- monoclinic Nb2Cr2C3 [C2/m]: PBEsol with the coupling to phonons Sommerfeld coefficient γ 12.70 mJ/(mol K²)
- trigonal ScTi2N3 [P-3m1]: PBEsol with the coupling to phonons Sommerfeld coefficient γ 6.89 mJ/(mol K²)
- rhombohedral Zr2NiAl3 [R-3m]: PBEsol with the coupling to phonons Sommerfeld coefficient γ 18.14 mJ/(mol K²)